r²SCAN gives alpha-Zn2V2O7 (C2/c) a mean linear expansion coefficient α at 1000 K of 3.1 ×10⁻⁶ K⁻¹ and a mean linear expansion coefficient α at 1300 K of 3.2 ×10⁻⁶ K⁻¹.

HSE06 + spin-orbit coupling predicts that electron transport in Pb(SeO3)2 (P21/c) has a Seebeck coefficient at 600 K and a carrier concentration of 1e+18 cm⁻³ of -616 uV/K, a Seebeck coefficient at 600 K and a carrier concentration of 1e+19 cm⁻³ of -419 uV/K, a Seebeck coefficient at 600 K and a carrier concentration of 1e+20 cm⁻³ of -227 uV/K and a Seebeck coefficient at 600 K and a carrier concentration of 1e+21 cm⁻³ of -73 uV/K.

r2SCAN+U predicts that FeTaO4 (Pbcn) (at 300 K) has a cubic-to-harmonic force ratio in percent at classical thermal displacements of 14, a percent of heat-carrying phonon scattering due to four-phonon processes of 4 and a 100 × κ_C/(κ_P + κ_C) of 9.

r2SCAN+rVV10 gives MnGaAlSe4 (I-4) (T = 300 K) a median free path of the heat carriers of 87 nm, a median v_g (heat carriers) of 2.2 km/s and a median τ of heat-carrying phonons of 36 ps.

r²SCAN predicts that kalsilite (KAlSiO4) (P63) has an ε_s of 6.0.

r²SCAN predicts that Gd2W2O9 (P21/c) has a distance to the convex hull of 0.0 meV per atom, a cohesive energy of 6.79 eV atom⁻¹, a D_calc of 8.51 g/cm^3 and an E_form (SOC) of -2.970 eV atom⁻¹. When Gd2W2O9 (P21/c) is measured, the formation enthalpy is -3795 kJ/mol (298 K).

HSE06 + spin-orbit coupling gives electron transport in CuInSeS (I212121) a peak relaxation-time-normalized power factor at 300 K of 1.3 ×10¹⁰ W/(m K² s), a peak relaxation-time-normalized power factor at 600 K of 3.6 ×10¹⁰ W/(m K² s) and a peak relaxation-time-normalized power factor at 900 K of 6.5 ×10¹⁰ W/(m K² s).

r2SCAN + spin-orbit coupling gives dibismuth tritelluride (Fmm2) (remark: The undoped crystal's own electrons and holes change the coefficient by 10 μV/K or more up to 10¹⁹ per cm³ at 300 K, up to 10²⁰ at 600 K and up to 10²⁰ at 900 K, and the second set's often at heavier doping and lower temperature too. Those values, of which some even have their sign reversed, hang on the gap, and on giving electrons and holes the same relaxation time. r2SCAN usually makes a gap too narrow. HSE06 gives these bands a gap of 0.18 eV) a S_a (undoped, 300 K) of -131 uV/K, a S_a (undoped, 600 K) of -87 uV/K, a S_a (undoped, 900 K) of -70 uV/K, an intrinsic b-axis thermopower at 300 K of 439 uV/K, an intrinsic b-axis thermopower at 600 K of 334 uV/K and an intrinsic b-axis thermopower at 900 K of 242 uV/K.